[DFT-r2SCAN] BaPt4B4 [I4/m]: volume per atom = 14.2 A^3/atom
[PET-MAD-S 1.6 (machine-learned potential)] CaRhP [I4_1md], (110) surface, film 10.2 angstroms in thickness: surface energy σ = 1.17 J/m^2